{"compound": "CuPt-ordered GaAs₀.₅Sb₀.₅", "system": "ordered Pm structure with 50% unlike-atom pairs", "method": "r2SCAN", "remark": "doubtful: it includes the strain energy of another functional's geometry", "ΔE vs. R3m order [meV atom⁻¹]": -0.002}
{"compound": "rhombohedral Rb₂CdSeSO₆", "space_group": "R-3m, rhombohedral", "system": "ordered R-3m structure with 100% unlike-atom pairs", "method": "LDA", "remark": "doubtful: it includes the strain energy of another functional's geometry", "ΔE vs. R3m order [meV atom⁻¹]": 1.794}
{"compound": "Al2NP", "space_group": "P-4m2", "system": "Pm order with 67% unlike pairs", "method": "r²SCAN+D3(BJ)", "ΔE vs. R3m order [meV atom⁻¹]": -68.67}
{"compound": "rhombohedral Y₃Sc₄N₇", "space_group": "R-3m, rhombohedral", "system": "ordered R-3m structure with 43% unlike-atom pairs", "method": "PBE", "ΔE vs. R3m order [meV atom⁻¹]": -1.321}
{"compound": "monoclinic TaSSe", "space_group": "P2/m, monoclinic", "method": "MACE-MPA-0 (machine-learned potential)", "remark": "doubtful: it includes the strain energy of another functional's geometry", "ΔE vs. R3m order [meV atom⁻¹]": 4.788}
{"compound": "Ge4SeS3", "space_group": "Cm", "method": "optB88-vdW", "remark": "doubtful: it includes the strain energy of another functional's geometry", "ΔE vs. R3m order [meV atom⁻¹]": -1.882}
{"compound": "Bi3Sb5", "space_group": "Cm", "system": "Cm order with 42% unlike pairs", "method": "PBE0", "remark": "doubtful: it includes the strain energy of another functional's geometry", "ΔE vs. R3m order [meV atom⁻¹]": 4.354}
{"compound": "orthorhombic ordered Ga₀.₅Al₀.₅As", "space_group": "Ima2, orthorhombic", "method": "PBE", "remark": "doubtful: it includes the strain energy of another functional's geometry", "ΔE vs. R3m order [meV atom⁻¹]": 0.408}